Simulation summary

crystal, space group, case, method, remark, result
orthorhombic PdSiTe, Pca21, -, HSE06, "doubtful: the average over energy may be far from the value at the Fermi level itself, and can even change the other way", density of states within about 0.4 eV of the Fermi level 0.127 states/eV per atom
tetragonal Cr5B3, I4/mcm, applied [001]–[100] shear of +2.25%, HSE06, -, density of states within about 0.4 eV of the Fermi level 0.518 states/eV per atom; energy relative to the unstrained cell 3.326 meV/atom; shear stress 5.343 GPa
rhombohedral Ti2IrCo, R-3m, -, HSE12s, -, density of states within about 0.4 eV of the Fermi level 0.342 states/eV per atom; largest spin moment on one atom 2.010 μB
tetragonal Ta3Ge, I-4, (001) plane strained biaxially by +3%, PBEsol, -, "density of states within about 0.4 eV of the Fermi level 0.681 states/eV per atom; energy relative to the unstrained cell 34.33 meV/atom; mean in-plane stress, positive in tension 10.56 GPa"